We ran r²SCAN+SOC on neutral V_Cd (next to 1 S and 3 Se) in Cd₂Hg₂SSe₃ (Pm) (32-atom cell, μ_i = μ_i(pure element)) (remark: doubtful: it includes the strain energy of another functional's geometry) and found that its formation energy is 3.46 eV. We ran LDA on a neutral P vacancy (site 1 of 6) in In4P3As (Pm) (32-atom cell, from the pure elements) (remark: doubtful: it includes the strain energy of another functional's geometry) and found that its formation energy is 2.53 eV. When neutral V_As (next to 6 Nb) in TaNb₇As₂P₆ (Cm) (32-atom cell, μ_i = μ_i(pure element)) is calculated with HSE06 (remark: doubtful: it includes the strain energy of another functional's geometry), the formation energy is 4.24 eV. We ran HSE06 on neutral V_Rh (next to 7 Ga, 6 Rh and 1 Sc) in ScRh₆Ga₅ (C2/m) (36-atom cell, μ_i = μ_i(pure element)) (remark: doubtful: it includes the strain energy of another functional's geometry) and found that its formation energy is 1.93 eV. When neutral Se_Te (next to 4 Zn) in BeZn₃SeTe₃ (Cm) (32-atom cell, μ_i = μ_i(pure element)) is calculated with r²SCAN+D4, the formation energy is -0.65 eV. When neutral V_Te (site 1 of 5) in Hg₆SeTe₅ (Pm) (24-atom cell, μ_i = μ_i(pure element)) is calculated with PBEsol, the formation energy is 1.32 eV. When neutral Na_Sr in NaSr₂RuO₆ (P2₁/c) (40-atom cell, μ_i = μ_i(pure element)) is calculated with PBEsol (remark: doubtful), the formation energy is 4.05 eV. We ran r²SCAN+SOC on a neutral Y vacancy in Y2PtNi3Si4 (P-4m2) (30-atom cell, from the pure elements) (remark: doubtful: it includes the strain energy of another functional's geometry) and found that its formation energy is 4.79 eV. When neutral Al_Mo in ordered W₁.₅Mo₁.₅Al (R32) (32-atom cell, μ_i = μ_i(pure element)) is calculated with OFR2 (remark: doubtful: it includes the strain energy of another functional's geometry), the formation energy is 1.02 eV. When neutral V_Ir in Zr₃Ir₂RhAl₃ (P31m) (27-atom cell, μ_i = μ_i(pure element)) is calculated with HSE06 (remark: doubtful: it includes the strain energy of another functional's geometry), the formation energy is 2.93 eV. We ran HSE06 on neutral V_Se in Y₆Ge₃Se₂Te (C2/m) (36-atom cell, μ_i = μ_i(pure element)) (remark: doubtful: it includes the strain energy of another functional's geometry) and found that its formation energy is 4.80 eV. We ran r²SCAN on neutral V_Sb (next to 2 Ga and 2 In) in InGa₃AlSb₅ (P1) (30-atom cell, μ_i = μ_i(pure element)) (remark: doubtful: it includes the strain energy of another functional's geometry) and found that its formation energy is 2.54 eV.